Calculated properties

Compound  Space group  Method  Result
AlGa₄In₂P₇  Imm2  HSE06 hybrid DFT  calculated band gap 2.1 eV
SnPdTe  F4̄3m  HISS+SOC  density of states within about 0.2 eV of the Fermi level 0.101 states/eV per atom